First-principles data

Q: What does GGA-PBEsol give for MoCrAl (I4mm)?
A: The C13 is 141.0 GPa, the C33 is 282.3 GPa, the C44 is 90.34 GPa, the νH is 0.291, the longitudinal sound speed in the polycrystalline material is 6.797 km/s and the transverse elastic wave velocity in the polycrystal is 3.687 km/s.

Task: estimate the LDA result for MgPbSSe (R3m, rhombohedral).
Answer: C13 48.96 GPa, C33 108.6 GPa and C44 46.87 GPa

Q: What does GGA-PBE give for Mg₂CdZnO₄ (P3m1, trigonal)?
A: The C13 is 81.75 GPa, the C33 is 180.4 GPa, the C44 is 31.76 GPa, the νH is 0.351, the longitudinal sound speed in the polycrystalline material is 5.923 km/s and the transverse elastic wave velocity in the polycrystal is 2.836 km/s.

Q: What does GGA-PBE give for NaScSTe (R3m, rhombohedral)?
A: The C13 is 22.11 GPa, the C33 is 64.54 GPa, the C44 is 21.18 GPa, the νH is 0.244, the longitudinal sound speed in the polycrystalline material is 4.427 km/s and the transverse elastic wave velocity in the polycrystal is 2.577 km/s.

Task: estimate the GGA-PBEsol result for Sc₄InN₅ (R-3m, rhombohedral).
Answer: C13 101.4 GPa, C33 406.4 GPa and C44 121.0 GPa

Q: What does PBE+D3(BJ) give for BiSbI6 (R3)?
A: The C13 is 5.97 GPa, the C33 is 18.70 GPa, the C44 is 6.10 GPa and the νH is 0.254.

Q: What does GGA-PBEsol give for Ga₂AlP₂As (P3m1, trigonal)?
A: The C13 is 39.68 GPa, the C33 is 162.3 GPa and the C44 is 41.53 GPa.

Q: What does GGA-PBEsol give for ZnSiN₂ (P3m1, trigonal)?
A: The C13 is 92.90 GPa, the C33 is 405.2 GPa and the C44 is 73.76 GPa.